{"formula": "FeSe2F2", "sg": "Cmmm, orthorhombic", "xc": "r2SCAN meta-GGA", "mean spins with what they induce (Fe) [μB]": 4.11}
{"formula": "Zn2Pt9Mo", "sg": "P4/mmm, tetragonal", "xc": "r2SCAN meta-GGA", "mean spins with what they induce (Mo) [μB]": 0.41}
{"formula": "CsCo2F6", "sg": "I41/amd", "xc": "r2SCAN meta-GGA", "mean spins with what they induce (Co) [μB]": 3.42}
{"formula": "ordered Ba0.5Sr0.5FeO3", "sg": "P4/mmm, tetragonal", "xc": "r2SCAN meta-GGA", "mean spins with what they induce (Fe) [μB]": 3.98}
{"formula": "In2Ir4EuGe4", "sg": "I-42m, tetragonal", "xc": "r²SCAN+U", "mean spins with what they induce (Eu) [μB]": 6.99}
{"formula": "Al8Rh2Mn", "sg": "Immm, orthorhombic", "xc": "r2SCAN meta-GGA", "remark": "With all its spins parallel, the crystal lies 19 meV per spin above this order in r2SCAN, which is far more than in the model. So its spins don't follow the model, and none of these values can be relied on", "mean spins with what they induce (Mn) [μB]": 1.99}
{"formula": "Na3Li3CoBr8", "sg": "R-3m", "xc": "r²SCAN+U+rVV10", "mean spins with what they induce (Co) [μB]": 3}
{"formula": "EuSrTe2", "sg": "R-3m, rhombohedral", "xc": "r²SCAN+U", "mean spins with what they induce (Eu) [μB]": 6.97}
{"formula": "Ba3Cr2H12", "sg": "P-3m1", "xc": "r2SCAN meta-GGA", "mean spins with what they induce (Cr) [μB]": 3}
{"formula": "RhCs4O5", "sg": "I4, tetragonal", "xc": "r2SCAN meta-GGA", "mean spins with what they induce (Rh) [μB]": 3}
{"formula": "Rb3CrF6", "sg": "Fm-3m", "xc": "r²SCAN+U", "mean spins with what they induce (Cr) [μB]": 3}
{"formula": "InNiAgF6", "sg": "P-31c, trigonal", "xc": "r²SCAN+U", "mean spins with what they induce (Ni) [μB]": 2}